InGaZnO4 (amorphous, low density, 5.53 g/cm³), Ga atom (with a share of the trapped electrons; neighbours O at 1.88, 1.92 and 1.95 Å; nearest metal Zn at 2.44 Å; 4.25 Å from the defect) at an O vacancy holding one H (charge -1; as H on metal; the missing O was bonded to 2 In and 1 Zn; nearest metals In at 2.0 Å, In at 2.1 Å, Zn at 2.7 Å, Zn at 3.5 Å and In at 3.6 Å) by DFT (r2SCAN) (remark: a learned potential made the glass; it may ionize in a larger cell; metals trap two of the electrons, and in HSE06 such forms are almost never as stable as charge +1) -> sphere-projected s population difference for the same atom (defective minus defect-free) 0.13